DFT-HSE06 gives HfNiSi₄Ti₂ (Pm) a volume of 15 Å³ per atom.
DFT-PBEsol gives Al₃GaInN₅ (Imm2) a static dielectric constant of 67.